{"compound": "alpha′-Ga2S3", "space_group": "#9", "system": "-1.2% biaxial strain in the (001) plane", "method": "r²SCAN", "remark": "doubtful: two programs disagree under PBEsol", "mean nearest-neighbour (NN) spacing [Å]": 2.243, "shortest Ga–neighbor distance in the first coordination shell [Å]": 2.197, "longest Ga bond length in the first coordination shell [Å]": 2.329}
{"compound": "GaGe", "space_group": "#129", "system": "on the lattice of SnGe", "method": "GGA-PBEsol", "mean nearest-neighbour (NN) spacing [Å]": 3.036, "mean distance between the gallium site and the 13 closest atoms [Å]": 3.264}
{"compound": "La2MnCoSi6", "space_group": "#38", "system": "-2.25% biaxial strain in the (001) plane, other dimensions held", "method": "r²SCAN", "mean nearest-neighbour (NN) spacing [Å]": 2.404, "shortest Si–neighbor distance in the first coordination shell [Å]": 2.247, "longest Si bond length in the first coordination shell [Å]": 2.278}
{"compound": "CaPt3Cu2", "space_group": "#191", "system": "on the lattice of BaPt3Cu2", "method": "r²SCAN", "mean nearest-neighbour (NN) spacing [Å]": 2.696, "mean distance between the calcium site and the 18 closest atoms [Å]": 3.354}
{"compound": "In3AlNP3", "space_group": "#8", "system": "+1.8% shear strain between [001] and [010]", "method": "r²SCAN", "mean nearest-neighbour (NN) spacing [Å]": 2.300, "shortest Al–neighbor distance in the first coordination shell [Å]": 2.095, "longest Al bond length in the first coordination shell [Å]": 2.466}
{"compound": "8H-SiC", "system": "+3% uniaxial strain along [0001], other dimensions held", "method": "r²SCAN", "mean nearest-neighbour (NN) spacing [Å]": 1.895, "shortest C–neighbor distance in the first coordination shell [Å]": 1.894, "longest C bond length in the first coordination shell [Å]": 1.940}
{"compound": "RuSeF", "space_group": "#156", "system": "on the lattice of RuSF", "method": "r²SCAN+rVV10", "mean nearest-neighbour (NN) spacing [Å]": 2.302, "mean distance between the selenium site and the 3 closest atoms [Å]": 2.358}
{"compound": "Bi2OS2", "space_group": "#129", "system": "+3% biaxial strain in the (110) plane, other dimensions held", "method": "HSE06+D3", "mean nearest-neighbour (NN) spacing [Å]": 2.500, "shortest S–neighbor distance in the first coordination shell [Å]": 2.502, "longest S bond length in the first coordination shell [Å]": 2.888}
{"compound": "Ta4AlW5", "space_group": "#123", "system": "+1% biaxial strain in the (001) plane, other dimensions held", "method": "r²SCAN", "mean nearest-neighbour (NN) spacing [Å]": 2.788, "shortest W–neighbor distance in the first coordination shell [Å]": 2.706, "longest W bond length in the first coordination shell [Å]": 3.310}
{"compound": "ordered Ba0.375Sr0.625Pb2", "space_group": "#6", "system": "on the lattice of Ba3Sr5Sn16", "method": "GGA-PBEsol", "mean nearest-neighbour (NN) spacing [Å]": 3.211}
{"compound": "TaRhNiLi", "space_group": "I-4m2", "system": "on the lattice of TaRhNiCu", "method": "r²SCAN", "mean nearest-neighbour (NN) spacing [Å]": 2.638, "mean distance between the lithium site and the 12 closest atoms [Å]": 2.657}
{"compound": "Cs3RbAu2AsP", "space_group": "#6", "system": "on the lattice of Cs3KAu2AsP", "method": "r²SCAN", "mean nearest-neighbour (NN) spacing [Å]": 3.025, "mean distance between the rubidium site and the 15 closest atoms [Å]": 3.948}